Calculated properties

We ran PBE+D3(BJ) on ilmenite zinc metastannate and found that its ΔH_f is -1.47 eV per atom. We ran rev-vdW-DF2 on MgGe2SnO5 [P3m1] and found that its ΔH_f is -1.52 eV per atom. We ran DFT-PBEsol on Ni2PtMn [No. 65] (remark: not the ground state) and found that its ΔH_f is -0.10 eV per atom. We ran DFT (r2SCAN) on PbCdLa2 [No. 38] (remark: doubtful: it includes the strain energy of another functional's geometry) and found that its ΔH_f is -0.59 eV per atom. When Bi4Mn2CaSr [No. 99] is calculated with DFT-PBEsol (remark: not the ground state; doubtful: it includes the strain energy of another functional's geometry), the ΔH_f is -0.22 eV per atom. When NaSc2NbO6 [P4mm] is calculated with DFT (LDA), the ΔH_f is -3.08 eV per atom. We ran DFT (LDA) on TcInAgCl6 [No. 146] and found that its ΔH_f is -0.89 eV per atom. We ran PET-MAD-S 1.6 (machine-learned potential) on AgLiF2 [No. 166] and found that its ΔH_f is -2.16 eV per atom. We ran DFT-PBE on HfSi5C6 [No. 6] and found that its ΔH_f is -0.14 eV per atom. We ran DFT-PBE on Mg3Hg2ZnTe6 [P3m1] and found that its ΔH_f is -0.55 eV per atom. We ran DFT-PBEsol on ordered Hf0.4Zr0.6O2 [No. 12] and found that its ΔH_f is -3.56 eV per atom. We ran DFT-PBEsol on ordered Cd0.75Zn0.25S [No. 65] and found that its ΔH_f is -0.53 eV per atom. When LiK5S3 [No. 189] is calculated with PET-MAD-S 1.6+D3(BJ) (machine-learned potential), the ΔH_f is -1.26 eV per atom. When Al5GaTi6 [No. 12] is calculated with DFT-PBEsol, the ΔH_f is -0.43 eV per atom. We ran MACE-MPA-0 (machine-learned potential) on InAgLa6 [No. 187] and found that its ΔH_f is -0.16 eV per atom. When PtFeMn2 [No. 123] is calculated with DFT-PBE, the ΔH_f is -0.06 eV per atom. When InGaNAs [P3m1] is calculated with RPBE+D3 (remark: doubtful: it includes the strain energy of another functional's geometry), the ΔH_f is -0.01 eV per atom. We ran DFT-PBE on ordered InAs0.25Sb0.75 [No. 160] and found that its ΔH_f is -0.15 eV per atom. When TaReS2Se2 [P-6m2] is calculated with rev-vdW-DF2, the ΔH_f is -0.68 eV per atom. We ran MACE-MPA-0 (machine-learned potential) on Co4Pd2PtMn [No. 47] and found that its ΔH_f is 0.02 eV per atom. When Sn3TiBa4O12 [No. 229] is calculated with SevenNet-0 (machine-learned potential), the ΔH_f is -2.46 eV per atom. When In2TeS [R-3m] is calculated with DFT-PBEsol, the ΔH_f is -0.33 eV per atom. We ran DFT (r2SCAN) on ordered Sn0.625Si0.375 [No. 156] and found that its ΔH_f is 0.21 eV per atom. We ran DFT-PBEsol on Cd4SeSTe2 [Pm] and found that its ΔH_f is -0.45 eV per atom. We ran DFT-PBEsol on HfSi3O8 [P3m1] and found that its ΔH_f is -2.89 eV per atom. When V2LiO4 [No. 10] is calculated with DFT-PBEsol (remark: doubtful: it includes the strain energy of another functional's geometry), the ΔH_f is -2.28 eV per atom. We ran RPBE on AgNiMn2Sb2 [No. 160] (remark: doubtful: it includes the strain energy of another functional's geometry) and found that its ΔH_f is 0.01 eV per atom. We ran PET-OMat-S (machine-learned potential) on Pb3S2Se [P-3m1] and found that its ΔH_f is -0.56 eV per atom. We ran optB88-vdW on MoWS2Te2 [No. 187] and found that its ΔH_f is -0.51 eV per atom. We ran DFT-PBEsol on ordered NiGe0.5Si0.5 [No. 26] and found that its ΔH_f is -0.47 eV per atom. When MgCo2O3 [P3m1] is calculated with DFT-PBE, the ΔH_f is -1.32 eV per atom. When CuSrN [No. 194] is calculated with DFT-PBEsol, the ΔH_f is -0.15 eV per atom.